Calculated properties

| Formula | Symmetry | System | Method | Remark | Activation energy of copper self-diffusion with 4% vacancies on the copper sublattice from molecular dynamics with a DFT-corrected interatomic potential [eV] |
|---|---|---|---|---|---|
| YCu3S3 | R-3 | element: Cu, temperature: 600, vacancies: 4 | PET-MAD corrected by r2SCAN, by classical dynamics | from a line fitted to a curved Arrhenius plot | 0.61 |